DFT results

Task: estimate the r2SCAN molecular dynamics result for the recoil ejection of Cu from the surface of initially adsorbate-free Cu(111) slab with H added at an areal density of 18.2 nm⁻² (kick along the outward normal to Cu, 9 Cu-Cu and 3 Cu-H bonds to the surface, 0.85 Å below the highest atom, 0.66 nm² cell at 0 K, one trajectory at 5.688 eV recoil).
Answer: outward z-displacement of Cu at time 126.15 fs 3.52 Å and outward z-displacement of Cu at time 167.95 fs 4.01 Å